r2SCAN+SOC gives Al-site Pb (Pb$_{\mathrm{Al}}$) (11-fold site) in delta-Pd$_{2}$Al$_{3}$ (1 out of 27) a density of states N(E) averaged over approximately E$_{F}$ ± 0.4 eV of 0.226 states/eV per atom.
HSE06 predicts that Mg$_{2}$AlTaN$_{4}$ (space group No. 31) has a calculated largest eigenvalue gap in the neighborhood of the Fermi level of 4.666 eV and a calculated highest occupied to lowest unoccupied eigenvalue gap of 4.666 eV.
r2SCAN gives Cu substituting for Co in Sr2CoGe2O7 (space group P-421m) (1 in 4) a total magnetization of the cell of 10 μB and a largest atomic spin magnetic moment of 2.571 μB.
PBEsol gives Sc$_{4}$GeO$_{8}$(110) (space group No. 12) (t$_{film}$ = 8.9 Å) an ionisation energy of 5.48 eV.
WC predicts that C substituting for N (site 3 of 5) in Ga7AlN5As3 (space group P1) (1 in 10) has a density of states N(E) averaged over approximately E$_{F}$ ± 0.4 eV of 0.077 states/eV per atom.
PET-OMat-S (machine-learned potential) predicts that a neutral Fe vacancy defect (Vac$_{\mathrm{Fe}}$) in FeCo$_{3}$ (space group No. 129) (32-atom simulation cell, Fe-rich chemical potentials) has a ΔE$_{f}$ of 1.61 eV.
r2SCAN predicts that Sr-site Ca (Ca$_{\mathrm{Sr}}$) (3-fold site) in Sr$_{5}$Pt$_{2}$Sn (space group No. 140) (10% Ca-doped) has a unit-cell parameter a of 8.212 angstrom, a c lattice constant of 15.27 angstrom, an average distance from the dopant site to its 3 nearest neighbors of 3.098 angstrom and a relative change in volume per atom of -1.569 %.
HSE06 gives Mo-site Co (Co$_{\mathrm{Mo}}$) in MoNi$_{3}$ (space group No. 194) (1 out of 6) a density of states N(E) averaged over approximately E$_{F}$ ± 0.4 eV of 0.397 states/eV per atom, an electron spin polarization in an energy window around E$_{F}$ of -1.42 %, a total magnetization of the cell of 2.365 μB and a largest atomic spin magnetic moment of 2.432 μB.
r2SCAN predicts that the (100) surface of BaMnRhP2 (space group I-4m2) (7.8 Å film) (remark: doubtful) has an electron work function of 3.55 eV.
PBEsol gives Sn-site Sb (Sb$_{\mathrm{Sn}}$) in Sr$_{2}$SnF$_{8}$ (space group No. 12) (1 out of 4) a calculated largest eigenvalue gap in the neighborhood of the Fermi level of 2.471 eV and a calculated highest occupied to lowest unoccupied eigenvalue gap of 0.347 eV.
r2SCAN predicts that a neutral Zn vacancy defect (Vac$_{\mathrm{Zn}}$) in Y$_{4}$ZnSe$_{3}$ (space group No. 139) (32 atoms per supercell, pure elements as reference) has a ΔE$_{f}$ of 1.29 eV.
EAM (force field) predicts that the (101) surface of Au3AgCu2 (space group P4/mmm) (10.9 Å film) has an E$_{surf}$ of 1.31 J m⁻².
r2SCAN+rVV10 predicts that a sheet of RhPCl2 (space group P3m1) (1 layer) has a cleaving energy of 0.29 J m⁻².
v2-sregTM predicts that HfCuZn (space group No. 187) has a density of states N(E) averaged over approximately E$_{F}$ ± 0.4 eV of 0.741 states/eV per atom.
optPBE-vdW gives the (101) surface of RuRh4Al5 (space group P4/mmm) (8.7 Å film) (remark: doubtful: it includes the strain energy of another functional's geometry) an E$_{surf}$ of 2.70 J m⁻².
PBEsol gives a neutral Al-on-Ru antisite (next to 6 Al, 2 P and 6 Ru) in Ru6Al5P (space group Immm) (24-atom cell, from the pure elements) a ΔE$_{f}$ of -0.01 eV.
PET-OMat-S (machine-learned potential) gives Ba$_{2}$Cu$_{2}$CoO$_{2}$SeS (space group No. 65) (remark: doubtful: it relaxed to a cell whose proportions differ from the given one's by over 8%) a polycrystalline shear modulus in the Voigt-Reuss-Hill approximation of 36.34 GPa, a Young's modulus (Voigt–Reuss–Hill average) of 93.31 GPa, a highest zone-center phonon frequency of the computed cell of 538.1 cm^-1, a ΔH$_{mix}$ relative to Ba$_{2}$Cu$_{2}$CoO$_{2}$S$_{2}$ (I4/mmm) and Ba$_{2}$Cu$_{2}$CoO$_{2}$Se$_{2}$ (I4/mmm) of -0.920 meV per atom, a Poisson's ratio from the Hill-averaged bulk and shear moduli of 0.284 and a longitudinal wave velocity of the polycrystalline aggregate of 4.452 km/s.
r2SCAN predicts that a neutral H interstitial in Ti3InN2 (space group P63/mmc) (48-atom cell) has a maximum host-atom displacement of 0.139 angstrom.
DD-RSH-CAM predicts that MgZnO$_{2}$ (space group No. 59) has a calculated VBM–CBM gap of 5.74 eV. Measurements on Mg0.5Zn0.5O (alloy) find a band gap of 4.5 eV (film).
B3LYP+SOC gives MgBi$_{2}$O$_{6}$ (space group No. 136) a calculated largest eigenvalue gap in the neighborhood of the Fermi level of 1.270 eV and a calculated highest occupied to lowest unoccupied eigenvalue gap of 1.270 eV. In experiments on it, the optical gap is 1.61 eV (diffuse reflectance).
BLYP predicts that Cr$_{2}$Mn(10-10) (space group No. 164) (t$_{film}$ = 10.2 Å) (remark: doubtful: it includes the strain energy of another functional's geometry) has an E$_{surf}$ of 2.28 J m⁻².
r2SCAN+rVV10 predicts that the (10-11) surface of MgNi6Ge6 (space group P6/mmm) (11.4 Å film) has a density of states N(E) averaged over approximately E$_{F}$ ± 0.2 eV of 0.458 states/eV per atom.
r2SCAN predicts that TiCo(001) (space group No. 63) (t$_{film}$ = 6.0 Å) has a density of states N(E) averaged over approximately E$_{F}$ ± 0.2 eV of 0.876 states/eV per atom.
PBEsol gives Nb substituting for Ti in K2TiFeO6 (space group P4mm) (1 in 4) (remark: doubtful) an electron spin polarization in an energy window around E$_{F}$ of 16.47 %.